Computed values

Q: What does B3LYP-D4/C-PCM give for the first intermediate in the aqueous cleavage of the B-O bond of B(OH)2-OSi(OH)3 (a cluster model of borosilicate glass) by OH⁻ (6 further explicit waters, etchant at 1 mol/L, associative path; at this point: adduct)?
A: The B-O bond distance (bond to the leaving group) is 1.436 Å.